We ran DFT (r2SCAN) on the (001) surface of Co2Cu5 in C2/m (7.6 Å film) and found that its surface energy is 2.62 J/m2.

We ran DFT (r2SCAN) on the (001) face of Ge2Si2Y3 in C2/m (6.7 Å slab) and found that its mean distance to the nearest neighbour is 2.628 Å, its distance between the film's outermost nuclei is 4.785 Å and its shortest distance between two atoms is 2.395 Å.

We ran DFT (r2SCAN) on AlC2TiV3Zn in Cm and found that its density is 5.378 g/cm³, its mean distance to the nearest neighbour is 2.190 Å, its lattice constant a is 26.93 Å, its lattice constant b is 2.925 Å, its lattice constant c is 5.059 Å and its β of the conventional cell is 100.7 °.

When CdS10Te6Zn15 in P3m1 (distant dopant pair) is calculated with r2SCANh, the calculated widest gap near the Fermi level is 1.221 eV and the calculated gap between filled and empty levels is 1.221 eV.

We ran hybrid DFT (HSE06) on a (110) thin film of AlGaGe (approximately 11 Å thick, indexed in the ordered unit cell, with Cd on the outermost Al sites) (remark: doubtful: this k-mesh is coarse for a metal) and found that its work function is 4.09 eV.

We ran hybrid DFT (HSE06) on a neutral N interstitial defect (N_i) in Ag2CaGa2 in P4/nmm (30-atom cell, μ_i = μ_i(pure element)) (remark: doubtful: it includes the strain energy of another functional's geometry) and found that its formation energy is 0.69 eV.

We ran hybrid DFT (HSE06) on the (100) surface of BaAgBi in P4/nmm (5.0 Å film) and found that its electron affinity is 2.46 eV.

We ran PET-OMat-S (machine-learned potential) on W2Ir3Co3 in P-6m2 and found that its formation energy is -0.23 eV/atom.

When Cd substituting for Al (CdAl) (4-fold site) in Al3CuLa2Zn4 in P-4m2 (dopant: Cd, 16.7%) is calculated with optB88-vdW, the density of states within about 0.4 eV of the Fermi level is 0.510 states/eV per atom.

When Mg2Pd3Sb in P-3m1 is calculated with DFT-PBEsol, the lowest optical phonon at the zone centre (negative if imaginary) is 44.70 cm⁻¹.

We ran DFT (r2SCAN) on the (110) face of AlRhRuTi in F-43m (8.5 Å slab) and found that its surface energy is 2.64 J/m2.

We ran hybrid DFT (HSE06) on the (010) face of LaNiS3Sc in P21/m (7.5 Å slab) and found that its ionization potential is 4.40 eV.

When Ca2Pd6As3 in P31m is calculated with DFT (r2SCAN), the lattice constant a is 7.353 Å and the lattice constant c is 4.348 Å.

We ran hybrid DFT (HSE06) on a neutral Te antisite on the Pb site (TePb) (site 2 of 3) in Pb5SnTe6 in P2/m (24-atom cell, μ_i = μ_i(pure element)) (remark: doubtful: it includes the strain energy of another functional's geometry) and found that its formation energy is 2.17 eV.

We ran DFT-PBEsol on the (110) surface of Mn2FeGa in Fm-3m (4.1 Å film) and found that its mean distance to the nearest neighbour is 2.442 Å, its distance between the film's outermost nuclei is 2.223 Å and its shortest distance between two atoms is 2.414 Å.

We ran DFT (r2SCAN) on CoFe6 in R-3m (remark: doubtful: it includes the strain energy of another functional's geometry) and found that its formation energy is -0.05 eV/atom.